Simulation summary

crystal  space group  system  theory  remark  E − E(I-4 order, 100% unlike pairs) [meV atom⁻¹]
LiBGeS4  I-4  I-4-ordered, unlike-pair fraction 78%  MS1  doubtful: it includes the strain energy of another functional's geometry  35.93
AgAlGeO4  C2  -  HSE12s  doubtful: it includes the strain energy of another functional's geometry  22.27